DFT (PBEsol) run on W [Im-3m], Sn migration by the vacancy mechanism, path: the lowest for long-range travel, on W's site, paired with a vacancy of W (remark: this method missed its lab check) finished: lowest eigenvalue of the saddle-point elastic dipole tensor relative to the orientation-averaged ground state (positive for lattice expansion) = -3.9 eV, middle principal value of the elastic dipole difference between the transition state and the orientational average of the ground state, positive for expansion = 1.7 eV, max. principal value of the migration dipole tensor, transition state minus orientational average of the ground state (> 0 for expansion) = 6.5 eV
RPBE//r2SCAN+rVV10 run on GaN(0001), with OH on three in four of the top Ga atoms and H2O on the rest, reaction O-H* + MoO2Cl2 → O-MoO2Cl* + HCl (first ligand exchange), 1.05 nm² cell (remark: not checked against measurements; other bonds change too; the polar slab has an unscreened field) finished: energy of adsorption before reaction, with negative values for bound states = 0.75 eV, energy of the separated products relative to the separated reactants = 0.70 eV, reaction energy from separated reactants to adsorbed products, before desorption = 0.63 eV, desorption energy of the gaseous product = 0.06 eV